Simulation summary

At the HSE06 hybrid DFT level, Ag6Ga4Al2Se5S7 (P1) (remark: doubtful: it includes the strain energy of another functional's geometry) shows an energy of mixing from Ag3Ga2AlSe6 and Ag3Ga2AlS6 in the I-4 structure of 7.780 meV/atom.